Computed values

Compound; Case; Functional; Remark; Result
amorphous In-Zn-O with In:Zn = 5:1; In atom (bonded to 6 O at 2.08 to 2.41 Å), non-defective cell, melt-quench realization 4; HSE06 on r2SCAN geometries; "such values missed their lab check, which had only other elements; a learned potential made the glass; the sign means little, as η is near 1"; ¹¹⁵In quadrupolar coupling constant C_Q 228 MHz
a-InGaZnO (In:Ga:Zn = 3:2:1); In atom (bonded to 5 O at 2.08 to 2.24 Å), non-defective cell, melt-quench realization 6; r2SCAN; "such values missed their lab check, which had only other elements; a learned potential made the glass"; "¹¹⁵In quadrupolar coupling constant C_Q -106 MHz; quadrupolar asymmetry 0.88"
amorphous In-Ga-O with In:Ga = 2:1; In atom (bonded to 6 O at 2.03 to 2.28 Å), non-defective cell, melt-quench realization 8; HSE06 on r2SCAN geometries; "such values missed their lab check, which had only other elements; a learned potential made the glass"; ¹¹⁵In quadrupolar coupling constant C_Q -252 MHz
amorphous In-Zn-O with In:Zn = 2:1; "In atom (neighbours O at 2.05, 2.09, 2.18, 2.29 and 2.34 Å; nearest metal In at 3.20 Å; 2.47 Å from the defect) at an O vacancy (charge +2; the missing O was bonded to 4 In and 1 Zn; nearest metals In at 2.3 Å, In at 2.3 Å, Zn at 2.4 Å, In at 2.4 Å and In at 2.5 Å)"; LAK on r2SCAN geometries; "such values missed their lab check, which had only other elements; a learned potential made the glass"; "¹¹⁵In quadrupolar coupling constant C_Q -292 MHz; quadrupolar asymmetry 0.66"
amorphous-phase In₂O₃; In atom (bonded to 6 O at 2.06 to 2.25 Å), non-defective cell, melt-quench realization 6; r2SCAN; "such values missed their lab check, which had only other elements; a learned potential made the glass"; "¹¹⁵In quadrupolar coupling constant C_Q -121 MHz; quadrupolar asymmetry 0.09"
amorphous In-Zn-O with In:Zn = 1:1; "In atom (bonded to 6 O; 2.00 Å from the defect) at an O vacancy (charge +2; the missing O was bonded to 3 In and 1 Zn; nearest metals In at 2.0 Å, Zn at 2.2 Å, In at 2.4 Å, In at 2.5 Å and In at 3.5 Å)"; LAK on r2SCAN geometries; "such values missed their lab check, which had only other elements; a learned potential made the glass"; ¹¹⁵In quadrupolar coupling constant C_Q 129 MHz
amorphous In-Ga-O with In:Ga = 1:1; "In atom (bonded to 5 O; 2.06 Å from the defect) at an O vacancy (charge +2; the missing O was bonded to 1 In and 2 Ga; nearest metals Ga at 1.7 Å, Ga at 1.8 Å, In at 2.1 Å, Ga at 2.9 Å and Ga at 3.2 Å)"; HSE06 on r2SCAN geometries; "such values missed their lab check, which had only other elements; a learned potential made the glass; includes a lasting rearrangement of the glass"; ¹¹⁵In quadrupolar coupling constant C_Q -324 MHz
amorphous In-Ga-Zn oxide (In:Ga:Zn = 2:1:2); "In atom (bonded to 6 O; 3.01 Å from the defect) at an O vacancy with one H 2.2 Å away (charge -1; as H on metal; the missing O was bonded to 3 In and 1 Ga; the metals nearest to the vacant site are Ga at 1.6 Å, In at 2.2 Å, In at 2.5 Å, In at 2.5 Å and Ga at 3.4 Å)"; LAK on r2SCAN geometries; "such values missed their lab check, which had only other elements; a learned potential made the glass; it may ionize in a larger cell; metals trap two of the electrons, and in HSE06 such forms are almost never as stable as charge +1"; ¹¹⁵In quadrupolar coupling constant C_Q -99 MHz
a-InGaZnO (In:Ga:Zn = 3:1:1); "In atom (bonded to 5 O; 3.84 Å from the defect) at an O vacancy holding one H (charge -1; as H on metal; the missing O was bonded to 2 In and 2 Zn; nearest metals Zn at 1.7 Å, In at 1.9 Å, Zn at 2.2 Å, In at 2.4 Å and Zn at 3.3 Å)"; HSE06 on r2SCAN geometries; "such values missed their lab check, which had only other elements; a learned potential made the glass; it may ionize in a larger cell; metals trap two of the electrons, and in HSE06 such forms are almost never as stable as charge +1"; ¹¹⁵In quadrupolar coupling constant C_Q 191 MHz
amorphous In-Ga-O with In:Ga = 3:1; In atom (bonded to 6 O at 2.13 to 2.33 Å), non-defective cell, melt-quench realization 7; HSE06 on r2SCAN geometries; "such values missed their lab check, which had only other elements; a learned potential made the glass; the sign means little, as η is near 1"; ¹¹⁵In quadrupolar coupling constant C_Q 217 MHz